Simulation summary

| Crystal | Space group | Functional | Remark | Net moment [μB/atom] | measured |
|---|---|---|---|---|---|
| YCo | I41/amd | r2SCAN meta-GGA | - | 0.00 | YCo (amorphous): saturation moment per atom = 0.3 μB (film, 4.2 K) |
| Gd3O4 | P-3m1 | r2SCAN meta-GGA | the magnetic order is undecided | 0.20 | - |
| PrZrCl7 | C2/m | r2SCAN+rVV10 | 4f moments left out | 0.00 | - |
| 2H-BaMnO3 | P63/mmc | r2SCAN+U | - | 0.00 | - |
| Mn3Al10 | P63/mmc | r2SCAN meta-GGA | - | 0.00 | - |
| AgIn4As3 | P-3m1 | r2SCAN+rVV10 | - | 0.00 | - |
| TmFeRh2 | Fm-3m | r2SCAN meta-GGA | 4f moments left out | 1.11 | - |
| BiAlO3 | P212121 | r2SCAN meta-GGA | - | 0.00 | - |
| SrY2ZnO5 | P4/ncc | r2SCAN+rVV10 | - | 0.00 | - |
| MnF2 | P-31m | r2SCAN+U | - | 0.56 | - |
| Mg3Co9Si16O39(CN)F9 | P1 | r2SCAN+U | the magnetic order is undecided | 0.35 | - |
| NiFe2SiO6 | P-1 | r2SCAN+U | - | 0.00 | - |
| CoTi2Te5 | P-3m1 | r2SCAN+rVV10 | - | 0.00 | - |
| Ag3(HSeO4)(SeO4) | Cc | r2SCAN meta-GGA | - | 0.00 | - |
| Cr(NH3)4O(OH)·2H2O | Cm | r2SCAN+rVV10 | - | 0.00 | - |
| NaWSi2 | P4/nmm | r2SCAN meta-GGA | - | 0.00 | - |
| La3Y2Si5 | C2/m | r2SCAN meta-GGA | the magnetic order is undecided | 0.00 | - |
| ErVGe | P4/nmm | r2SCAN meta-GGA | 4f moments left out | 0.21 | - |
| NiCrVO5 | C2/c | r2SCAN meta-GGA | - | 0.00 | - |
| V2Mn2C3 | R-3m | r2SCAN meta-GGA | - | 0.00 | - |
| CrSnF7 | P21 | r2SCAN+U+rVV10 | - | 0.00 | - |
| Hf4Mo3Mn5 | P-6m2 | DFT (PBEsol) | the magnetic order is undecided | 0.00 | - |
| LaCr3Sn | P4/nmm | r2SCAN meta-GGA | - | 0.61 | - |
| LiVSiO4 | Cmcm | r2SCAN meta-GGA | - | 0.00 | - |